Within r2SCAN, LiZnPTe2Se2 (C2) (remark: doubtful: it includes the strain energy of another functional's geometry) is found to have a mixing enthalpy with respect to I-4 LiZnPTe4 and I-4 LiZnPSe4 of 6.991 meV atom⁻¹.
Within PBEsol, Pt5AgCu3Al3 (P2/m, no. 10) is found to have a density of states within about 0.4 eV of the Fermi energy of 0.220 states/eV per atom.
α-Ti (P63/mmc) was studied in PBE, where its a equals 2.941 angstrom, its unit cell dimension c equals 4.650 angstrom, its theoretical density equals 4.565 g/cm³, its mean NN distance equals 2.879 angstrom and its smallest interatomic separation equals 2.879 angstrom. When Ti (P63/mmc) is measured, a = 2.95, c = 4.683 Å (α, hcp) and the density is 4.506 g/cm³ (α).
Cd6TeS3Se2 (Cm, no. 8) was studied in SevenNet-l3i5 (machine-learned potential), where its bulk modulus K equals 47 GPa.
NbWS2Se2 (Pmm2, no. 25) was studied in PBE+rVV10L (remark: doubtful), where its density of states within about 0.4 eV of the Fermi energy equals 0.447 states/eV per atom.
Within rSCAN, the (11-20) face of HfSe (P-6m2, no. 187) (8.7-Å-thick slab) (remark: doubtful: it includes the strain energy of another functional's geometry) is found to have an E_surf of 1.6 J m-2.
The (010) face of ordered Mg0.8Cd0.2O (Immm, no. 71) (8.7-Å-thick slab) was studied in PBE+D3, where its electron affinity χ equals 2.5 eV.
The (010) face of AuGa (Pnma, no. 62) (3.7-Å-thick slab) was studied in PET-OMat-S (machine-learned potential), where its E_surf equals 0.7 J m-2.
Within r2SCAN, Br at the Te position (site 2 of 2) in ordered MgS0.75Te0.25 (Pm, no. 6) (site fraction 1/4) is found to have an a of 9.801 angstrom, a lattice constant b of 4.099 angstrom, a unit cell dimension c of 9.916 angstrom, a mean dopant-site bond length (CN = 4) of 2.783 angstrom and a lattice volume change on a per-atom basis of -0.807 %.
Within optB86b-vdW, the (11-20) face of WSiC2 (P3m1, no. 156) (9.3-Å-thick slab) is found to have a density of states within about 0.2 eV of the Fermi energy of 0.348 states/eV per atom.
Within PBEsol, Li4MgZnSiGeO8 (Pm, no. 6) is found to have a bulk modulus K of 92 GPa.
A neutral W-site vacancy (site 2 of 2) in ordered W0.75Mo0.25Si2 (Cmmm, no. 65) (36-atom supercell) was studied in r2SCAN, where its density of states within about 0.4 eV of the Fermi energy equals 0.106 states/eV per atom.
A neutral Al-on-P antisite in ordered Al0.25In0.75P (P-43m, no. 215) (32-atom supercell) was studied in PBEsol (remark: doubtful: the moment doesn't fit the electron count, so bands are partly filled on this k-mesh), where its net spin magnetic moment per cell equals 0.879 Bohr magnetons and its maximum atom-resolved spin moment equals 0.060 Bohr magnetons.
TiSn2S6 (C2/m, no. 12) was studied in PET-OMAD-S+D3(BJ) (machine-learned potential), where its wavenumber of the lowest-lying optical phonon at the Brillouin zone centre (negative if imaginary) equals 43.77 cm^-1.
Ge5C3 (P-43m, no. 215) was studied in PBE (remark: doubtful), where its Poisson's ratio from the Hill-averaged bulk and shear moduli equals 0.193.
A neutral Al-on-P antisite in zinc-blende aluminum phosphide (P-rich limit, 32-atom supercell) was studied in LDA (remark: doubtful: it includes the strain energy of another functional's geometry), where its ΔE_f equals 5.6 eV.
Within PET-OMat-S (machine-learned potential), Cl at the Se position in 2H-tungsten diselenide (site fraction 1/16) (remark: doubtful: it includes the strain energy of another functional's geometry) is found to have a substitution energy E_sub of 0.8 eV.
Within PBE, the (10-10) surface of HfTa2C3 (P-3m1) (8.3 Å film) is found to have a mean NN distance of 2.093 angstrom, a distance between the top and bottom atomic planes of the slab of 7.080 angstrom and a smallest interatomic separation of 1.989 angstrom.
Within PBE, the (11-20) face of Ga2AlP2As (P3m1, no. 156) (4.0-Å-thick slab) is found to have an ionisation energy of 5.6 eV.
Within HSE06@PBE, a neutral Si-site vacancy in ordered Ge0.5Si0.5O2 (I-4, no. 82) (30-atom supercell) is found to have a computed largest gap near E_F of 5.126 eV and a computed electronic gap between occupied and empty levels of 5.126 eV.
Within AM05, a sheet of PdTa2S3TeSe2 (remark: doubtful) is found to have a workfunction of 5.3 eV.
The (010) face of ordered W0.5Mo0.5 (Cmmm, no. 65) (6.7-Å-thick slab) was studied in PBEsol, where its workfunction equals 4.8 eV.
Within CHGNet 0.3.0 (machine-learned potential), Cu2InGaW4O16 (C2, no. 5) is found to have a polycrystalline transverse sound velocity of 2.104 km s⁻¹ and a Debye temperature from elastic constants of 309.2 K.
The (11-20) face of FeCoNi (P3m1, no. 156) (6.3-Å-thick slab) was studied in PW91, where its density of states within about 0.2 eV of the Fermi energy equals 1.195 states/eV per atom, its degree of spin polarisation around E_F equals -73.26 % and its maximum atom-resolved spin moment equals 3.074 Bohr magnetons.
Mg5ZnO6 (C2/m, no. 12) was studied in PBEsol, where its cell volume per atom equals 9 A^3/atom.
BiSbSeTe2 (R3m, no. 160) was studied in optB88-vdW, where its wavenumber of the lowest-lying optical phonon at the Brillouin zone centre (negative if imaginary) equals 40.57 cm^-1.
Within PET-OMAD-S (machine-learned potential), the (100) face of hafnium silicate (HfSiO4) (P-42_1m, no. 113) (6.7-Å-thick slab) is found to have an E_surf of 0.9 J m-2.
A neutral Al vacancy (next to 12 Al) in CuAl3 (P-3m1) (36-atom cell, Cu-rich) was studied in PET-OMat-S (machine-learned potential), where its ΔE_f equals 0.4 eV.
CsRbCd8As6 (P2/m, no. 10) was studied in PET-OMAD-S (machine-learned potential), where its bulk modulus K equals 37 GPa.
Within PBEsol, the (11-20) surface of TiAlN2 (P3m1) (6.3 Å film) is found to have an ionisation energy of 3.6 eV.
Within PBE+D3, Sb at the Ge position (site 5 of 6) in ordered Sn0.4Ge0.6 (Cm, no. 8) (Sb doping level: 5.56%) is found to have a density of states within about 0.4 eV of the Fermi energy of 0.124 states/eV per atom.
The (110) surface of Heusler Ni2MnSn (Fm-3m) (6.4 Å film) was studied in PBE, where its density of states within about 0.2 eV of the Fermi energy equals 0.627 states/eV per atom and its degree of spin polarisation around E_F equals -11.37 %.